Simulation summary

| crystal | space group | functional | remark | N(E) within ~0.2 eV of EF [states/eV per atom] |
|---|---|---|---|---|
| TiVSi4 | F222, No. 22 | PW91 | - | 0.340 |
| BiSbS3 | Immm, No. 71 | rev-vdW-DF2 | doubtful: it relaxed to a cell whose proportions differ from the given one's by over 8% | 0.385 |